At the r²SCAN with semicore states level, an O atom (bonded to 3 In and 1 Zn at 2.11 to 2.29 Å) in low-density amorphous InGaZnO$_{4}$ (5.24 g/cm³) (undefected host, quenched structure no. 7) (remark: such values missed their lab check; a learned potential made the glass; the sign means little, as η is near 1) shows a ¹⁷O C_Q of 3.07 MHz.